Calculated properties

When a (110)-oriented Ge2 Ir1 La1 surface (space group Cmcm) is calculated with PET-MAD, on structures that it relaxed and DFT didn't (remark: on (110), nearest to Ge and La), the E_ads(dissociated CH4, adjacent fragments, MLIP//MLIP) is 0.26 eV.